Task: estimate the rev-vdW-DF2 result for the reaction Ir(CH2CHCHCH2)(Cp)* → Ir(CH2CHCHCH2)* + (Cp)* on Ir(111) (remark: the saddle is mainly another motion than the bond's breaking).
Answer: transition-state Ir–C bond length for the bond being broken 2.28 angstrom, transition-state imaginary-mode wavenumber with immobile slab atoms, sign dropped 31 cm^-1, Bader charge on the adsorbate in the transition state (net) 0.20 e and zero-point vibrational energy correction to the forward reaction barrier -0.07 eV